Calculated properties

Calculations on butylsilane adsorbed on amorphous HfO2 with 6.7 OH per nm² (1.19 nm² cell) with r2SCAN+rVV10 (remark: one patch of a glass that a learned potential made) yield a shortest hydrogen–hafnium distance, from the molecule to the surface of 2.43 Å and a Q_Bader(adsorbate) of 0.00 e.